Simulation summary

Crystal  Symmetry  Method  Remark  Density-of-states mass of the electrons in HSE06 [mₑ]
CrAg₂Cl₆  P1̄  HSE06 with spin-orbit coupling where it matters, at 300 K  without spin-orbit coupling  5.63
In₂CuAsTe₂  I4̄m2  HSE06 with spin-orbit coupling where it matters, at 300 K  -  0.05